{"formula": "the aqueous oxidation of the Si-H bond of Si(SiH3)2(OH)-H (a cluster model of silicon) by H2SO5", "case": "3 further explicit waters, etchant at 1 mol/L, its parts already together, multistep oxidation", "xc": "PBE0-D3(BJ)/SMD//B3LYP-D4", "remark": "this method missed its lab check", "free energy of the pre-reaction complex with respect to the isolated reactants at 25 °C [kJ mol⁻¹]": 14.2, "ΔG_TS1 vs. isolated reactants (Si–O bond making plus 2 H transfers, T = 25 °C) [kJ mol⁻¹]": 64.3, "G_rel of the intermediate (adduct, 25 °C, separated reactants as reference) [kJ mol⁻¹]": 39.7, "free energy of the second transition state with respect to the isolated reactants, H–O bond making, Si–H bond breaking, O–O bond breaking and 2 H transfers, 25 °C [kJ mol⁻¹]": 104.1, "Gibbs free energy change from the separated reactants to the product complex at 25 °C [kJ mol⁻¹]": -429.7}
{"formula": "the aqueous cleavage of the Si-H bond of SiH2(NH2)-H (a cluster model of hydrogen-rich nitride or polysilazane) by water", "case": "3 further explicit waters, in pure water, associative path", "xc": "r²SCAN-D4/SMD//B3LYP-D4", "remark": "this method missed its lab check", "free energy of the pre-reaction complex with respect to the isolated reactants at 25 °C [kJ mol⁻¹]": 11.5, "ΔG_TS1 vs. isolated reactants (Si–O bond making plus 4 H transfers, T = 25 °C) [kJ mol⁻¹]": 53.6, "G_rel of the intermediate (adduct, 25 °C, separated reactants as reference) [kJ mol⁻¹]": -15.6, "ΔG‡ of TS2 measured from the separated reactants at 25 °C (Si–H scission and 2 H transfers) [kJ mol⁻¹]": 62.9, "Gibbs free energy change from the separated reactants to the product complex at 25 °C [kJ mol⁻¹]": -99.0}
{"formula": "aqueous cleavage of the Si-O bond of Si(OH)F2-OH by two HF", "case": "3 further explicit waters, etchant at 1 mol/L, its parts already together, associative path", "xc": "LC-ωPBE-D3(BJ)/SMD//B3LYP-D4", "remark": "this method missed its lab check", "free energy of the pre-reaction complex with respect to the isolated reactants at 25 °C [kJ mol⁻¹]": 18.7, "ΔG_TS1 vs. isolated reactants (Si–F bond making plus 2 H transfers, T = 25 °C) [kJ mol⁻¹]": 44.2, "G(first intermediate, adduct) − G(separated reactants) at 25 °C [kJ mol⁻¹]": 12.7, "ΔG(IM2) relative to isolated reactants (adduct, T = 25 °C) [kJ mol⁻¹]": 13.4, "TS3 free energy vs. free reactants (Si-O bond rupture, 25 °C) [kJ mol⁻¹]": 40.3, "Gibbs free energy change from the separated reactants to the product complex at 25 °C [kJ mol⁻¹]": -9.0}
{"formula": "the aqueous cleavage of the Al-P bond of Al(OH)2(H2O)-PH2 (a cluster model of AlP) by acid hydrolysis with H3O⁺", "case": "3 further explicit waters, etchant at 1 mol/L, hydrolysis", "xc": "LC-ωPBE-D3(BJ)/SMD//B3LYP-D4", "remark": "this method missed its lab check; includes the metal's uptake of water; the metal may hold too few waters", "free energy of the pre-reaction complex with respect to the isolated reactants at 25 °C [kJ mol⁻¹]": -6.8, "ΔG_TS1 relative to infinitely separated reactants (transfer of 2 H), 25 °C [kJ mol⁻¹]": 24.1, "G_rel of the intermediate (bond retained, no new ligand but H₂O on the metal, T = 25 °C, isolated reactants as zero) [kJ mol⁻¹]": -60.2, "Gibbs free energy change from the separated reactants to the product complex at 25 °C [kJ mol⁻¹]": -79.1}